Calculated properties

[HSE] HfZr3Si8 (space group P-1, triclinic) (remark: doubtful: it includes the strain energy of another functional's geometry): energy per atom referenced to the Cm atomic arrangement = 0.061 meV/atom
[HSE] La2Rh3Cd (space group R-3m, rhombohedral): mean density of states in a window of roughly ±0.2 eV centred on EF = 0.413 states/eV per atom, polycrystalline shear modulus in the Voigt-Reuss-Hill approximation = 34.09 GPa, polycrystalline Young's modulus (Hill) = 91.96 GPa, C11 = 143.9 GPa, C12 = 46.00 GPa, C13 = 91.85 GPa
[r2SCAN-L] Ti2S3 (space group R-3c, rhombohedral): mean density of states in a window of roughly ±0.2 eV centred on EF = 0.692 states/eV per atom
[r2SCAN+rVV10] BaRu2SnO6 (space group P4/mmm, tetragonal): mean density of states in a window of roughly ±0.2 eV centred on EF = 0.283 states/eV per atom, spin polarization near EF = -43.75 %, max. atomic spin moment ms = 1.484 μ_B
[revPBE0] C6H18BGaO (space group P21/c, monoclinic), at 2 GPa: calculated Eg^dir = 8.075 eV
[r²SCAN] TaMnCoAl (space group F-43m, cubic), +0.8% biaxial strain in the (110) plane: volume per atom = 13.0 A^3/atom
[PBEsol+DMFT] TiCoSi (space group Pnma, orthorhombic): highest long-lived on-site d-electron moment in the paramagnetic (PM) phase = 0.149 μ_B, max. d-shell μ_inst = 1.615 μ_B, quasiparticle mass enhancement = 1.252
[HSE12s] Si2Te (space group Cmcm, orthorhombic): calculated Eg = 0.00 eV
[r2SCAN+D3(BJ)] Sn3S2Se2Te2 (space group P3m1, trigonal): crystal density = 5.663 g/cm3, mean nearest-neighbour distance = 2.722 Å, a = 3.855 Å, c lattice constant = 18.98 Å, average distance from the Sn site to its 6 nearest neighbors = 2.751 Å
[HSE] Mg2HfGeO6 (space group R3, rhombohedral): calculated Eg = 5.94 eV
[rev-vdW-DF2] WTiMo2Se8 (space group Imm2, orthorhombic): formation energy = -0.71 eV per atom
[GGA-PBEsol] ThCr2Ge2 (space group I4/mmm, tetragonal), at 7.5 GPa: volume per atom = 16.8 A^3/atom